DFT results

At the HSE06 level, a Cu atom occupying a Ga lattice site in gallium arsenide (defect charge of -2) shows an isotropic on-site force constant of Cu of 6.2 eV/Å².
According to HSE06, a Cu interstitial in aluminum arsenide (defect charge of +1) has an isotropic on-site force constant of Cu of 2.7 eV/Å².
At the PBEsol level, Cu on C's site in 4H-SiC (P63mc) (4H polytype, quasi-cubic (k) C site, charge +3, Cu relaxed off the site) (remark: from a small supercell, whose images affect the defect strongly) shows a minimum principal value of the onsite force-constant tensor Φii of the copper atom of 6.1 eV/Å², an on-site IFC of Cu (intermediate axis) of 6.1 eV/Å² and a maximum principal value of the onsite force-constant tensor Φii of the copper atom of 11.2 eV/Å².
According to HSE06, a Cu interstitial in silicon (defect charge of +1) has an isotropic on-site force constant of Cu of 2.8 eV/Å².